Simulation summary

Formula; System; Theory; r_Ti–Br (bond formed during the reaction) [Å]; Ti-Br MBO (bond formed on reaction)
an intermediate of the gas-phase ligand exchange MoO2Br2 + TiCl4 → MoO2BrCl + TiBrCl3; singlet, with both the old and the new bonds; ωB97X-D3(BJ); 2.57; 0.64